{"compound": "tetragonal MgCuZnCdSe₄", "space_group": "I4̄", "method": "LDA", "remark": "doubtful: it includes the strain energy of another functional's geometry", "MgCuZn₂Se₄–MgCuCd₂Se₄ mixing energy (I4̄2m endmembers as reference) [meV atom⁻¹]": -1.078}